Calculated properties

We ran r2SCAN on NbNi$_{4}$Al$_{5}$ in P4/mmm and found that its C11 is 255 GPa, its C12 is 128 GPa, its C13 is 135 GPa, its C33 is 237 GPa, its C44 is 131 GPa and its C66 is 103 GPa.

We ran r2SCAN on NiAs-type cobalt arsenide and found that its C11 is 236 GPa, its C12 is 103 GPa, its C13 is 88.3 GPa, its C33 is 290 GPa and its C44 is 105 GPa.

We ran r2SCAN on Ti$_{3}$Co$_{2}$Pt in P4/mmm and found that its C11 is 233 GPa, its C12 is 149 GPa, its C13 is 135 GPa, its C33 is 259 GPa, its C44 is 80.0 GPa and its C66 is 76.3 GPa.

We ran r2SCAN on Y$_{6}$FeSi$_{2}$S$_{14}$ in P3 and found that its C15 is 1.1 GPa.

We ran r2SCAN on Y2HfO5 in Pnma and found that its C11 is 219 GPa, its C12 is 85.3 GPa, its C13 is 72.8 GPa, its C22 is 238 GPa, its C23 is 99.5 GPa and its C33 is 212 GPa.

We ran r²SCAN+rVV10 on C10H15ClN4O2S in P-1 and found that its C11 is 16.6 GPa, its C12 is 7.8 GPa, its C13 is 11.4 GPa, its C22 is 29.5 GPa, its C23 is 9.6 GPa and its C33 is 28.7 GPa.

We ran r2SCAN on ordered Sr$_{0.5}$Ca$_{0.5}$LaIn$_{2}$ in R-3m and found that its C11 is 84.3 GPa, its C12 is 26.8 GPa, its C13 is 18.1 GPa, its C33 is 90.0 GPa, its C44 is 19.2 GPa and its C14 is -13.1 GPa.

When MoFePt$_{6}$ in P4/mmm is calculated with r2SCAN, the C11 is 352 GPa, the C12 is 216 GPa, the C13 is 211 GPa, the C33 is 356 GPa, the C44 is 130 GPa and the C66 is 122 GPa.

We ran r²SCAN+rVV10 on Ba6Sb3P in P21/c and found that its C44 is 11.2 GPa, its C55 is 5.8 GPa, its C66 is 13.4 GPa, its C15 is -0.4 GPa, its C25 is -1.9 GPa and its C35 is 1.5 GPa.

When Fe3TiO6 in P1 is calculated with r²SCAN+U, the C45 is -1.4 GPa, the C46 is -2.2 GPa and the C56 is 9.3 GPa.

We ran r2SCAN on ZrTiPdAg in P4mm and found that its C11 is 171 GPa, its C12 is 103 GPa, its C13 is 99.2 GPa, its C33 is 177 GPa, its C44 is 82.5 GPa and its C66 is 77.5 GPa.

We ran r2SCAN on Zr$_{2}$IrPt in Pmc2$_{1}$ and found that its C11 is 274 GPa, its C12 is 165 GPa, its C13 is 157 GPa, its C22 is 246 GPa, its C23 is 152 GPa and its C33 is 180 GPa.

When Nd3FeO6 in Cmc21 is calculated with r²SCAN+U, the C11 is 221 GPa, the C12 is 81.9 GPa, the C13 is 91.0 GPa, the C22 is 215 GPa, the C23 is 91.3 GPa and the C33 is 263 GPa.

When Zr$_{2}$Fe$_{3}$Ir in R-3m is calculated with r2SCAN, the C11 is 265 GPa, the C12 is 103 GPa, the C13 is 106 GPa, the C33 is 314 GPa, the C44 is 85.3 GPa and the C14 is 20.8 GPa.

When RbB3O5 in P212121 is calculated with r2SCAN, the C11 is 33.2 GPa, the C12 is 2.9 GPa, the C13 is 25.2 GPa, the C22 is 80.4 GPa, the C23 is 13.0 GPa and the C33 is 37.4 GPa.

When yttrium oxyfluoride in Pnma is calculated with r2SCAN, the C11 is 240 GPa, the C12 is 133 GPa, the C13 is 74.9 GPa, the C22 is 253 GPa, the C23 is 85.2 GPa and the C33 is 280 GPa.

We ran r2SCAN on Y3Ir4P4 in Immm and found that its C44 is 80.1 GPa, its C55 is 73.8 GPa and its C66 is 103 GPa.

When HfZrCuIn in P4mm is calculated with r2SCAN, the C11 is 158 GPa, the C12 is 81.3 GPa, the C13 is 101 GPa, the C33 is 155 GPa, the C44 is 54.8 GPa and the C66 is 50.5 GPa.

When SrYZn10 in Pmmm is calculated with r2SCAN, the C11 is 169 GPa, the C12 is 44.2 GPa, the C13 is 44.5 GPa, the C22 is 122 GPa, the C23 is 52.3 GPa and the C33 is 125 GPa.

When Mg$_{9}$Sn$_{5}$ in R-3 is calculated with r2SCAN, the C11 is 106 GPa, the C12 is 28.8 GPa, the C13 is 14.9 GPa, the C33 is 97.5 GPa, the C44 is 21.4 GPa and the C14 is 0.1 GPa.

We ran r2SCAN on ScPtZn$_{11}$ in C2/m and found that its C11 is 152 GPa, its C12 is 78.8 GPa, its C13 is 83.6 GPa, its C22 is 156 GPa, its C23 is 87.9 GPa and its C33 is 158 GPa.

We ran r2SCAN on beta-Mg3As2 in P-3m1 and found that its C11 is 109 GPa, its C12 is 50.1 GPa, its C13 is 27.8 GPa, its C33 is 102 GPa, its C44 is 27.0 GPa and its C14 is -15.6 GPa.

We ran r2SCAN on Pt$_{8}$Al$_{21}$ in I4$_{1}$/a and found that its C11 is 253 GPa, its C12 is 107 GPa, its C13 is 94.6 GPa, its C33 is 223 GPa, its C44 is 73.5 GPa and its C66 is 65.5 GPa.

When CuSn2As3 in Cc is calculated with r²SCAN+rVV10, the C11 is 116 GPa, the C12 is 43.0 GPa, the C13 is 36.9 GPa, the C22 is 117 GPa, the C23 is 36.8 GPa and the C33 is 124 GPa.

We ran r²SCAN+rVV10 on Cu2Ga2Te3Se in C2 and found that its C44 is 39.1 GPa, its C55 is 26.1 GPa, its C66 is 40.1 GPa, its C15 is -10.4 GPa, its C25 is 0.5 GPa and its C35 is 9.6 GPa.

We ran r2SCAN on Zr$_{2}$CrB$_{6}$ in P6/mmm and found that its C11 is 573 GPa, its C12 is 61.3 GPa, its C13 is 101 GPa, its C33 is 412 GPa and its C44 is 203 GPa.

When CaMoSiO5 in C2/c is calculated with r²SCAN+U, the C11 is 194 GPa, the C12 is 79.4 GPa, the C13 is 62.6 GPa, the C22 is 296 GPa, the C23 is 99.0 GPa and the C33 is 210 GPa.

When C$_{8}$H$_{10}$FN$_{3}$O$_{5}$ in P2$_{1}$ is calculated with r²SCAN+rVV10, the C46 is -3.4 GPa.

We ran r²SCAN+rVV10 on BaPb$_{2}$(CO$_{3}$)$_{2}$F$_{2}$ in R-3m and found that its C11 is 128 GPa, its C12 is 66.3 GPa, its C13 is 33.8 GPa, its C33 is 64.8 GPa, its C44 is 24.5 GPa and its C14 is -3.3 GPa.

When CrNbO4 in C2/m is calculated with r²SCAN+U, the C44 is 48.3 GPa, the C55 is 54.6 GPa, the C66 is 52.2 GPa, the C15 is -2.7 GPa, the C25 is -6.3 GPa and the C35 is 9.5 GPa.

When InZnLaTe₃ in Cmcm is calculated with r²SCAN+rVV10, the C44 is 0.3 GPa, the C55 is 18.8 GPa and the C66 is 20.1 GPa.

We ran r²SCAN+rVV10 on La4Bi2PN2 in C2/m and found that its C44 is 29.8 GPa, its C55 is 10.4 GPa, its C66 is 35.1 GPa, its C15 is 10.2 GPa, its C25 is 1.9 GPa and its C35 is 2.6 GPa.